Simulation summary

RPBE run on S substituting on the Al site at the (211) twin interface in the θ phase CuAl2, 1 solute atom per 0.74 nm² (remark: not checked against measurements; the solute relaxes over 1 Å off that site) finished: energy change on moving the solute from a substitutional site in bulk CuAl2 to the most stable segregation site = -0.31 eV